a-InGaZnO4 at a low density of 5.53 g/cm³, O atom (neighbours Ga at 1.83 Å (which has 4 O), In at 2.16 Å (5 O), In at 2.33 Å (6 O), In at 2.44 Å (5 O); 3.4 Å from the defect) at an O vacancy with one H 2.1 Å away (charge 0; as H on metal; the missing O was bonded to 2 In and 1 Zn; the metals nearest to the vacant site are In at 2.1 Å, In at 2.1 Å, Zn at 2.4 Å, Zn at 3.6 Å and Zn at 3.6 Å) by HSE06 on r2SCAN geometries (remark: not checked against measurements; a learned potential made the glass; the structure isn't a minimum in HSE06; it may ionize in a larger cell; this form is never the stable one in HSE06) => ¹⁷O isotropic hfcc -47.4 MHz, ¹⁷O hyperfine principal value (smallest in magnitude) -41.8 MHz, principal ¹⁷O HFCC (middle in magnitude) -42.0 MHz, principal ¹⁷O HFCC (largest in magnitude) -58.4 MHz
amorphous Ga-Zn oxide (Ga:Zn = 1:1), O atom (neighbours Ga at 1.85 Å (which has 4 O), Ga at 1.89 Å (3 O), Ga at 1.97 Å (5 O); 2.77 Å from the defect) at an O vacancy holding one H (charge 0; as H on metal; the missing O was bonded to 3 Ga; nearest metals Ga at 1.6 Å, Ga at 2.0 Å, Ga at 2.1 Å, Zn at 3.2 Å and Zn at 3.3 Å) by HSE06 on r2SCAN geometries (remark: not checked against measurements; a learned potential made the glass; it may ionize in a larger cell; this form is never the stable one in HSE06) => ¹⁷O isotropic hfcc -75.0 MHz, ¹⁷O hyperfine principal value (smallest in magnitude) -61.0 MHz, principal ¹⁷O HFCC (middle in magnitude) -61.0 MHz, principal ¹⁷O HFCC (largest in magnitude) -103 MHz
amorphous Ga-Zn oxide (Ga:Zn = 1:2), O atom (neighbours Ga at 1.95 Å (which has 3 O), Zn at 1.97 Å (4 O), Zn at 1.99 Å (4 O), Zn at 2.03 Å (3 O); 2.3 Å from the defect) at an O vacancy with one H 2.1 Å away (charge 0; as H on metal; the missing O was bonded to 1 Ga and 3 Zn; the metals nearest to the vacant site are Ga at 1.7 Å, Zn at 2.1 Å, Zn at 2.4 Å, Zn at 2.4 Å and Zn at 3.3 Å) by LAK on r2SCAN geometries (remark: not checked against measurements; a learned potential made the glass; it may ionize in a larger cell; this form is never the stable one in HSE06) => ¹⁷O isotropic hfcc -99.0 MHz, ¹⁷O hyperfine principal value (smallest in magnitude) -90.0 MHz, principal ¹⁷O HFCC (middle in magnitude) -90.0 MHz, principal ¹⁷O HFCC (largest in magnitude) -117 MHz
a-In-Ga-O (cation ratio In:Ga = 1:5), O atom (neighbours Ga at 1.83 Å (which has 4 O), Ga at 1.87 Å (3 O), Ga at 1.95 Å (5 O); 3.24 Å from the defect) at an O vacancy holding one H (charge 0; as H on metal; the missing O was bonded to 3 Ga; nearest metals Ga at 1.9 Å, Ga at 1.9 Å, Ga at 2.5 Å, Ga at 3.3 Å and Ga at 3.5 Å) by LAK on r2SCAN geometries (remark: not checked against measurements; a learned potential made the glass; this form is never the stable one in HSE06) => ¹⁷O isotropic hfcc -58.5 MHz, ¹⁷O hyperfine principal value (smallest in magnitude) -49.4 MHz, principal ¹⁷O HFCC (middle in magnitude) -49.7 MHz, principal ¹⁷O HFCC (largest in magnitude) -76.4 MHz
In-Ga-Zn oxide (amorphous, 1:1:2 metal atomic ratio), O atom (neighbours Zn at 1.91 Å (which has 3 O), Zn at 1.94 Å (4 O), Zn at 2.01 Å (4 O), Zn at 2.14 Å (4 O); 3.49 Å from the defect) at an O vacancy holding one H (charge 0; as H on metal; the missing O was bonded to 2 In and 2 Zn; nearest metals In at 2.0 Å, Zn at 2.1 Å, In at 2.2 Å, Zn at 2.2 Å and Zn at 3.5 Å) by r2SCAN meta-GGA (remark: not checked against measurements; a learned potential made the glass; this form is never the stable one in HSE06) => ¹⁷O isotropic hfcc -23.5 MHz, ¹⁷O hyperfine principal value (smallest in magnitude) -16.2 MHz, principal ¹⁷O HFCC (middle in magnitude) -16.4 MHz, principal ¹⁷O HFCC (largest in magnitude) -37.7 MHz
In-Ga-Zn oxide (amorphous, 2:1:1 metal atomic ratio), O atom (neighbours Ga at 1.83 Å (which has 3 O), Zn at 1.99 Å (4 O), In at 2.18 Å (6 O); 3.35 Å from the defect) at an O vacancy with one H 3.2 Å away (charge 0; as H on metal; the missing O was bonded to 2 Ga and 1 Zn; the metals nearest to the vacant site are Ga at 1.8 Å, In at 1.9 Å, Zn at 1.9 Å, Ga at 3.2 Å and Ga at 3.3 Å) by HSE06 on r2SCAN geometries (remark: not checked against measurements; a learned potential made the glass; this form is never the stable one in HSE06) => ¹⁷O isotropic hfcc -38.9 MHz, ¹⁷O hyperfine principal value (smallest in magnitude) -26.4 MHz, principal ¹⁷O HFCC (middle in magnitude) -26.8 MHz, principal ¹⁷O HFCC (largest in magnitude) -63.6 MHz
In-Ga-Zn oxide (amorphous, 2:1:2 metal atomic ratio), O atom (neighbours Ga at 1.84 Å (which has 4 O), In at 2.13 Å (4 O), In at 2.19 Å (6 O); 3.82 Å from the defect) at an O vacancy holding one H (charge 0; as H on metal; the missing O was bonded to 2 In and 1 Zn; nearest metals Zn at 1.8 Å, In at 2.2 Å, In at 2.3 Å, Zn at 2.9 Å and Ga at 3.5 Å) by LAK on r2SCAN geometries (remark: not checked against measurements; a learned potential made the glass; it may ionize in a larger cell; this form is never the stable one in HSE06) => ¹⁷O isotropic hfcc -90.0 MHz, ¹⁷O hyperfine principal value (smallest in magnitude) -79.0 MHz, principal ¹⁷O HFCC (middle in magnitude) -79.0 MHz, principal ¹⁷O HFCC (largest in magnitude) -112 MHz
In-Ga-Zn oxide (amorphous, 1:2:1 metal atomic ratio), O atom (neighbours Ga at 1.86 Å (which has 3 O), Ga at 1.99 Å (6 O), In at 2.11 Å (6 O), In at 2.57 Å (5 O); 2.87 Å from the defect) at an O vacancy with one H 2.0 Å away (charge 0; as H on metal; the missing O was bonded to 2 Ga and 1 Zn; the metals nearest to the vacant site are Ga at 1.6 Å, Zn at 2.1 Å, Ga at 2.3 Å, Ga at 3.1 Å and Zn at 3.1 Å) by HSE06 on r2SCAN geometries (remark: not checked against measurements; a learned potential made the glass; this form is never the stable one in HSE06) => ¹⁷O isotropic hfcc -38.7 MHz, ¹⁷O hyperfine principal value (smallest in magnitude) -27.1 MHz, principal ¹⁷O HFCC (middle in magnitude) -27.2 MHz, principal ¹⁷O HFCC (largest in magnitude) -61.8 MHz